Computed values

Sc2Si4Ti3 in Pnma
functional: r2SCAN
volume: 16.5 Å³ per atom

Lu7Zr8N16 in R-3m
functional: PBEsol
bulk modulus: 212 GPa

Al3Hf2Ni in R-3m
functional: r2SCAN
shear modulus: 104 GPa
Young's modulus: 251 GPa

arsenic tritelluride in Pnn2
functional: r²SCAN+rVV10
density: 5.76 g/cm³
energy above competing phases: 29 meV/atom
cohesive energy: 2.70 eV/atom
experimental value: As2Te3 (C2/m): cohesive energy = 2.64 eV per atom (heats of formation); As2Te3 (monoclinic, C2/m): density = 6 g/cm³ (single crystal, 293 K)

Al2Ho5Ir2Sc3 in F-43m
functional: r2SCAN
volume: 23.6 Å³ per atom

ordered Ba0.5Sr4.5Be2TiN6 in P4/nmm
functional: r2SCAN
volume: 16.8 Å³ per atom

La2LuGa4AlO12 in Ibca
functional: HSE06
theoretical least direct gap: 5.24 eV
theoretical band gap with spin-orbit coupling: 5.22 eV

LaPt4Hg in P63mc, (10-13) surface
functional: r2SCAN
surface energy: 1.19 J/m²

AuRhSn3 in R3m
functional: r2SCAN
net moment: 0.00 μB per atom

Ga7Ge6Li3N16 in P63, C_N center
functional: the study of a defect (r²SCAN, against HSE06's band edges, with one trapped carrier's self-interaction removed)
defect's formation energy in mid-gap, under the growth that favours it: 2.04 eV

HgMnO12Te3 in R-3
functional: r²SCAN+U
theoretical least direct gap: 1.65 eV

Cd2SnGeP4 in I-4
functional: the study of doping limits (r²SCAN, against HSE06's band edges)
n-type doping limit below the conduction-band bottom: -0.15 eV
p-type doping limit above the valence-band top: 0.17 eV

Ir4GeSb3 in P21/m, (012) surface
functional: r2SCAN
surface energy: 0.99 J/m²

sanbornite (barium disilicate)
functional: a search for surface states (r²SCAN)
theoretical reach of filled surface states into the gap: 0.19 eV

indium(III) oxide in Pnma
functional: r2SCAN
energy of formation: -1.63 eV per atom
experimental value: In2O3 (C-M2O3 type, Ia-3): formation enthalpy = -926 kJ/mol (298 K)

Hf5TiC6 in P-3m1, (01-14) surface
functional: r2SCAN
remark: on (01−14), with the saddle 0.04 eV below the gas
barrier to splitting gaseous NH3 in r2SCAN: 0.00 eV